First-principles data

We ran HSE06 on a vacancy of O in bixbyite In2O3 in Ia-3 (charge +1, spin 1/2, about C1 symmetry, nucleus: In with 6 O at 2.13 to 2.22 Å, 6.74 Å from the atom with the most spin) (remark: probably depends on the cell's size) and found that its indium-115 quadrupole coupling constant eQV_zz/h is -118 MHz, its asymmetry parameter η is 0.30, its Voronoi spin population of the atom is 0.008 electrons, its s-projected spin magnetization within the atom's PAW sphere is 0.006 electrons and its integrated p spin density inside the atomic PAW sphere is 0.002 electrons.
We ran DD-PBE0 on HSE06 geometries on the complex formed by Sn substituting for In and a Zn vacancy in monoclinic InGaZnO₄ (IGZO) in P2/m, #10 (Ga and Zn ordered in rows, charge 0, spin 1/2, on the In site with 6 O at a mean 2.19 Å, about C1 symmetry, nucleus: In with 6 O at 2.13 to 2.24 Å, 3.3 Å from the atom with the most spin) (remark: this charge is never the stable one) and found that its indium-115 quadrupole coupling constant eQV_zz/h is 203 MHz and its Voronoi spin population of the atom is -0.001 electrons.